Computed values

Ge3N4 in I-43d / HSE06 / volume: 11 Å³ per atom
Li2In3GaAs2Te2Se2 in P-4m2 / r2SCAN+rVV10 / volume: 28 Å³ per atom
Al3AsS3 in Cmc2_1 / r2SCAN / volume: 22 Å³ per atom
Al2C3Y2 in C2/m / r2SCAN / volume: 15 Å³ per atom
ordered TaGe1.5Si0.5 in P3_112 / r2SCAN / volume: 16 Å³ per atom
Be2La2O5 in C2/c / r2SCAN / volume: 11 Å³ per atom
La2Os in Pnma, no spin / r2SCAN / volume: 31 Å³ per atom
PbSrTe2 in R-3m / r2SCAN+rVV10 / volume: 36 Å³ per atom
H3K4N7O21 in P1 / r2SCAN+rVV10 / volume: 13 Å³ per atom
MgN2Ti in Pnma / r2SCAN / volume: 11 Å³ per atom
CsKLi2Mn4As4 in P4mm / r2SCAN / volume: 23 Å³ per atom
Hg2CdS3 in Cc / r2SCAN+rVV10 / volume: 25 Å³ per atom